We ran r2SCAN meta-GGA on an O atom (bonded to 1 In and 2 Ga; to 2 In and 2 Ga without the defect; 2.94 Å from the defect) at an O vacancy (charge +2; the missing O was bonded to 2 In and 1 Ga; nearest metals In at 2.5 Å, In at 2.6 Å, Ga at 2.9 Å, Ga at 3.1 Å and In at 3.5 Å) in amorphous indium-gallium oxide (3:1 In:Ga) (remark: such values missed their lab check; a learned potential made the glass) and found that its C_Q (e²qQ/h) of ¹⁷O is 5.55 MHz and its quadrupolar asymmetry parameter η_Q is 0.85.
When an O atom (bonded to 1 In, 1 Ga and 2 Zn at 1.90 to 2.18 Å) in non-crystalline In–Ga–Zn oxide with [In]:[Ga]:[Zn] = 2:1:2 (melt-quench model no. 1, without defects) is calculated with r2SCAN meta-GGA (remark: such values missed their lab check; a learned potential made the glass), the C_Q (e²qQ/h) of ¹⁷O is -2.73 MHz and the quadrupolar asymmetry parameter η_Q is 0.30.
We ran LAK on r2SCAN geometries on an O atom (bonded to 1 In and 2 Ga at 1.85 to 2.15 Å) in amorphous InGaZnO4 of low density (4.75 g/cm³) (defect-free, quenched sample 5) (remark: such values missed their lab check; a learned potential made the glass) and found that its C_Q (e²qQ/h) of ¹⁷O is 4.85 MHz.
When an O atom (bonded to 3 In and 1 Ga at 2.07 to 2.20 Å) in non-crystalline In–Ga–Zn oxide with [In]:[Ga]:[Zn] = 4:1:1 (melt-quench model no. 2, without defects) is calculated with HSE06 on r2SCAN geometries (remark: such values missed their lab check; a learned potential made the glass), the C_Q (e²qQ/h) of ¹⁷O is 2.16 MHz.
We ran HSE06 on r2SCAN geometries on an O atom (bonded to 2 In and 2 Zn at 1.88 to 2.25 Å) in amorphous In-Ga-Zn oxide (In:Ga:Zn = 3:1:1) (defect-free, quenched sample 3) (remark: such values missed their lab check; a learned potential made the glass) and found that its C_Q (e²qQ/h) of ¹⁷O is -2.50 MHz.
We ran r2SCAN meta-GGA on an O atom (bonded to 1 In, 2 Ga and 1 Zn; to 1 In and 2 Ga without the defect; 2.98 Å from the defect) at an O vacancy holding one H (charge +1; as H on metal; the missing O was bonded to 2 In and 1 Zn; nearest metals In at 1.9 Å, Zn at 2.3 Å, In at 2.6 Å, Ga at 2.9 Å and Ga at 3.3 Å) in amorphous In-Ga-Zn oxide (In:Ga:Zn = 3:2:1) (remark: such values missed their lab check; a learned potential made the glass; includes a lasting rearrangement of the glass) and found that its C_Q (e²qQ/h) of ¹⁷O is 2.29 MHz and its quadrupolar asymmetry parameter η_Q is 0.72.
When an O atom (bonded to 1 In and 4 Zn at 1.98 to 2.40 Å) in amorphous In-Zn oxide (In:Zn = 1:3) (defect-free, quenched sample 2) is calculated with r2SCAN meta-GGA (remark: such values missed their lab check; a learned potential made the glass), the C_Q (e²qQ/h) of ¹⁷O is 2.25 MHz and the quadrupolar asymmetry parameter η_Q is 0.41.
When an O atom (bonded to 2 In and 1 Zn; 3.70 Å from the defect) at interstitial H (charge +1; as a hydroxyl; nearest metals Zn at 2.4 Å, Zn at 2.4 Å, Zn at 2.6 Å, Zn at 2.7 Å and Zn at 2.7 Å) in amorphous indium-zinc oxide (1:5 In:Zn) is calculated with HSE06 on r2SCAN geometries (remark: such values missed their lab check; a learned potential made the glass), the C_Q (e²qQ/h) of ¹⁷O is -5.12 MHz.
When an O atom (bonded to 3 Ga; 3.53 Å from the defect) at interstitial H (charge -1; as H on metal; nearest metals Ga at 1.6 Å, Ga at 2.0 Å, Ga at 2.7 Å, Ga at 2.8 Å and Ga at 3.2 Å) in Ga2O3 (amorphous) is calculated with LAK on r2SCAN geometries (remark: such values missed their lab check; a learned potential made the glass; usually not the lowest form at this charge), the C_Q (e²qQ/h) of ¹⁷O is 5.10 MHz.
We ran HSE06 on r2SCAN geometries on an O atom (bonded to 3 Ga; 3.81 Å from the defect) at an O vacancy holding two H (charge 0; as two H on metals; the missing O was bonded to 1 In, 2 Ga and 1 Zn; nearest metals Zn at 1.9 Å, Ga at 2.0 Å, In at 2.2 Å, Ga at 3.0 Å and Ga at 3.2 Å) in non-crystalline In–Ga–Zn oxide with [In]:[Ga]:[Zn] = 1:2:1 (remark: such values missed their lab check; a learned potential made the glass; includes a lasting rearrangement of the glass) and found that its C_Q (e²qQ/h) of ¹⁷O is 5.42 MHz.
When an O atom (bonded to 3 In and 1 Zn at 2.12 to 2.21 Å) in amorphous In-Ga-Zn oxide (In:Ga:Zn = 1:1:2) (defect-free, quenched sample 6) is calculated with HSE06 on r2SCAN geometries (remark: such values missed their lab check; a learned potential made the glass), the C_Q (e²qQ/h) of ¹⁷O is 2.82 MHz.
We ran HSE06 on r2SCAN geometries on an O atom (bonded to 2 In, 1 Ga and 1 Zn; 3.33 Å from the defect) at an O vacancy holding one H (charge -1; as H on metal; the missing O was bonded to 3 In and 1 Zn; nearest metals Ga at 1.6 Å, In at 1.7 Å, In at 2.4 Å, Zn at 3.0 Å and In at 3.6 Å) in non-crystalline In–Ga–Zn oxide with [In]:[Ga]:[Zn] = 2:1:1 (remark: such values missed their lab check; a learned potential made the glass; metals trap two of the electrons, and in HSE06 such forms are almost never as stable as charge +1) and found that its C_Q (e²qQ/h) of ¹⁷O is -1.29 MHz.
We ran HSE06 on r2SCAN geometries on an O atom (neighbours Zn at 2.02 Å (which has 5 O), In at 2.09 Å (4 O), In at 2.32 Å (5 O), In at 2.33 Å (5 O); 2.53 Å from the defect) at an O vacancy (charge +2; the missing O was bonded to 1 In, 1 Ga and 1 Zn; nearest metals Zn at 2.1 Å, Ga at 2.4 Å, In at 2.5 Å, In at 3.0 Å and Zn at 3.0 Å) in non-crystalline In–Ga–Zn oxide with [In]:[Ga]:[Zn] = 4:2:3 (remark: such values missed their lab check; a learned potential made the glass) and found that its C_Q (e²qQ/h) of ¹⁷O is -3.85 MHz and its quadrupolar asymmetry parameter η_Q is 0.36.
We ran LAK on r2SCAN geometries on an O atom (bonded to 2 In and 1 Zn; 2.69 Å from the defect) at interstitial H (charge -1; as H on metal; nearest metals Zn at 1.7 Å, Zn at 1.8 Å, In at 2.2 Å, Zn at 3.3 Å and Zn at 3.3 Å) in amorphous indium-zinc oxide (1:1 In:Zn) (remark: such values missed their lab check; a learned potential made the glass; usually not the lowest form at this charge; includes a lasting rearrangement of the glass) and found that its C_Q (e²qQ/h) of ¹⁷O is 4.43 MHz.
When an O atom (bonded to 2 Ga and 1 Zn; 2.91 Å from the defect) at an O vacancy holding one H (charge -1; as H on metal; the missing O was bonded to 1 In and 2 Ga; nearest metals Ga at 1.7 Å, In at 1.8 Å, Ga at 2.3 Å, Ga at 3.2 Å and Ga at 3.3 Å) in non-crystalline In–Ga–Zn oxide with [In]:[Ga]:[Zn] = 1:4:1 is calculated with LAK on r2SCAN geometries (remark: such values missed their lab check; a learned potential made the glass; metals trap two of the electrons, and in HSE06 such forms are almost never as stable as charge +1; the sign means little, as η is near 1), the C_Q (e²qQ/h) of ¹⁷O is -4.73 MHz.
When an O atom (bonded to 2 In and 1 Ga; 3.17 Å from the defect) at interstitial H (charge -1; as H on metal; nearest metals In at 1.9 Å, In at 2.0 Å, In at 2.8 Å, In at 3.1 Å and In at 3.4 Å) in non-crystalline In–Ga–Zn oxide with [In]:[Ga]:[Zn] = 2:2:1 is calculated with LAK on r2SCAN geometries (remark: such values missed their lab check; a learned potential made the glass; usually not the lowest form at this charge), the C_Q (e²qQ/h) of ¹⁷O is 3.19 MHz.
We ran HSE06 on r2SCAN geometries on an O atom (bonded to 1 In, 1 Ga and 2 Zn at 1.86 to 2.17 Å) in non-crystalline In–Ga–Zn oxide with [In]:[Ga]:[Zn] = 3:1:2 (melt-quench model no. 6, without defects) (remark: such values missed their lab check; a learned potential made the glass) and found that its C_Q (e²qQ/h) of ¹⁷O is -4.75 MHz.
We ran LAK on r2SCAN geometries on an O atom (bonded to 3 In and 1 Zn at 2.09 to 2.38 Å) in non-crystalline In–Ga–Zn oxide with [In]:[Ga]:[Zn] = 5:1:3 (melt-quench model no. 3, without defects) (remark: such values missed their lab check; a learned potential made the glass) and found that its C_Q (e²qQ/h) of ¹⁷O is -0.92 MHz.
We ran HSE06 on r2SCAN geometries on an O atom (bonded to 3 Ga and 1 Zn; 3.21 Å from the defect) at interstitial H (charge +1; as a hydroxyl; nearest metals Zn at 2.4 Å, Zn at 2.5 Å, In at 2.6 Å, Ga at 2.6 Å and In at 2.7 Å) in amorphous In-Ga-Zn oxide (In:Ga:Zn = 1:3:2) (remark: such values missed their lab check; a learned potential made the glass) and found that its C_Q (e²qQ/h) of ¹⁷O is 2.06 MHz.
When an O atom (bonded to 4 In at 2.10 to 2.19 Å) in amorphous In-Ga-Zn oxide (In:Ga:Zn = 10:1:1) (defect-free, quenched sample 3) is calculated with HSE06 on r2SCAN geometries (remark: such values missed their lab check; a learned potential made the glass), the C_Q (e²qQ/h) of ¹⁷O is -2.03 MHz.
We ran LAK on r2SCAN geometries on an O atom (bonded to 1 In and 2 Ga; 3.34 Å from the defect) at an O vacancy (charge 0; the missing O was bonded to 2 In and 2 Ga; nearest metals Ga at 1.8 Å, In at 1.8 Å, Ga at 2.2 Å, In at 2.8 Å and Ga at 3.5 Å) in amorphous indium-gallium oxide (1:2 In:Ga) (remark: such values missed their lab check; a learned potential made the glass; includes a lasting rearrangement of the glass) and found that its C_Q (e²qQ/h) of ¹⁷O is 4.52 MHz.
When an O atom (bonded to 2 In and 2 Zn; 3.93 Å from the defect) at an O vacancy holding two H (charge +2; as one H on metal and a hydroxyl; the missing O was bonded to 1 In, 1 Ga and 2 Zn; nearest metals Ga at 1.9 Å, Zn at 2.0 Å, Zn at 2.2 Å, In at 3.1 Å and Ga at 3.5 Å) in non-crystalline In–Ga–Zn oxide with [In]:[Ga]:[Zn] = 1:3:6 is calculated with r2SCAN meta-GGA (remark: such values missed their lab check; a learned potential made the glass; the sign means little, as η is near 1), the C_Q (e²qQ/h) of ¹⁷O is -1.38 MHz and the quadrupolar asymmetry parameter η_Q is 0.90.
We ran HSE06 on r2SCAN geometries on an O atom (bonded to 4 In at 2.05 to 2.20 Å) in In2O3 (amorphous) (melt-quench model no. 1, without defects) (remark: such values missed their lab check; a learned potential made the glass) and found that its C_Q (e²qQ/h) of ¹⁷O is 3.15 MHz.
We ran r2SCAN meta-GGA on an O atom (bonded to 1 In, 1 Ga and 2 Zn; 3.53 Å from the defect) at an O vacancy (charge +2; the missing O was bonded to 2 In and 1 Zn; nearest metals Zn at 2.1 Å, In at 2.2 Å, In at 2.3 Å, In at 3.3 Å and Zn at 3.5 Å) in non-crystalline In–Ga–Zn oxide with [In]:[Ga]:[Zn] = 2:1:3 (remark: such values missed their lab check; a learned potential made the glass) and found that its C_Q (e²qQ/h) of ¹⁷O is -1.29 MHz and its quadrupolar asymmetry parameter η_Q is 0.85.
We ran r2SCAN with semicore states on an O atom (bonded to 2 In and 2 Zn at 1.94 to 2.20 Å) in amorphous indium-zinc oxide (1:2 In:Zn) (melt-quench model no. 2, without defects) (remark: such values missed their lab check; a learned potential made the glass; the sign means little, as η is near 1) and found that its C_Q (e²qQ/h) of ¹⁷O is -1.29 MHz.
When an O atom (bonded to 3 In and 1 Zn; 2.63 Å from the defect) at interstitial H (charge -1; as H on metal; nearest metals In at 1.8 Å, Zn at 2.2 Å, Zn at 2.5 Å, Zn at 3.2 Å and In at 3.3 Å) in non-crystalline In–Ga–Zn oxide with [In]:[Ga]:[Zn] = 5:1:6 is calculated with LAK on r2SCAN geometries (remark: such values missed their lab check; a learned potential made the glass; usually not the lowest form at this charge), the C_Q (e²qQ/h) of ¹⁷O is -2.42 MHz.
When an O atom (bonded to 1 In and 2 Ga; 3.42 Å from the defect) (the higher in coupling of 2 such) at interstitial H (charge +1; as a hydroxyl; nearest metals In at 2.6 Å, In at 2.7 Å, In at 2.7 Å, In at 3.0 Å and Ga at 3.0 Å) in amorphous indium-gallium oxide (1:1 In:Ga) is calculated with HSE06 on r2SCAN geometries (remark: such values missed their lab check; a learned potential made the glass; includes a lasting rearrangement of the glass), the C_Q (e²qQ/h) of ¹⁷O is 6.80 MHz.